{"compound": "fluorinated wurtzite ZnO(10-10), with 11.9 F per nm²", "system": "surface Zn atom (bonded to 3 F and O, and to O of the adsorbate; 1.3 Å below the adsorbate-free surface's top heavy atom) beside reacted hexafluoroacetylacetone (enol) (split into C5HF6O2 (on Zn) and H (on O)), coverage 0.75 per nm²", "method": "HSE06 ΔSCF on r2SCAN+rVV10 geometries", "remark": "its lab check passed, but had no case like this; the surface is metastable, as it has a lower form; its calibration, in a metal, may not carry over; other products may be lower", "Zn 2p3/2 binding energy (referenced to the vacuum level of the adsorbate-free surface, calibrated to one measured line) [eV]": 1028.56}
{"compound": "a-InGaZnO₄ (6.9 OH/nm²)", "system": "surface Zn atom (bonded to 3 O, and to N of the adsorbate; 1.0 Å below the adsorbate-free surface's top heavy atom) beside intact adsorbed (3-dimethylaminopropyl)dimethylindium, coverage 0.86 per nm²", "method": "r2SCAN ΔSCF on r2SCAN+rVV10 geometries", "remark": "its lab check passed, but had no case like this; one small patch, and a learned potential made the glass; the surface is metastable, as it has a lower form; partly dissociated, with a bond stretched by over 18%; its calibration, in a metal, may not carry over; a bond of the surface opens", "Zn 2p3/2 binding energy (referenced to the vacuum level of the adsorbate-free surface, calibrated to one measured line) [eV]": 1026.04}